Within r2SCAN with HSE06 band edges, interstitial H in Ca(N3)2 (Fddd) (in equilibrium with the phases into which the crystal would decompose) is found to have a formation energy in the +1 charge state with the Fermi level at the valence band maximum of -0.26 eV, a formation energy in the 0 charge state with the Fermi level at the valence band maximum of 1.86 eV and a formation energy in the -1 charge state with the Fermi level at the valence band maximum of 5.12 eV. Within r2SCAN meta-GGA, the (100) surface plane of AuCu3-type LaPd3 (half a layer of Pd termination above LaPd) is found to have a γ_surf of 1.54 J m-2.